InTiSn2Cl8 [#2] | r²SCAN+U+rVV10 | electron mass within layers: 2.5 m_e | electron density of states mass: 2.6 m_e | effective density of conduction states at 300 K: 1e+20 per cm³ | distance to the next conduction band of its spin: 0.10 eV | distance to the conduction bottom of the other spin: 0.58 eV | hole mass: 4.2 m_e
CaZrS3 (calcium zirconium sulfide) [#62] | HSE | computed band gap: 2.06 eV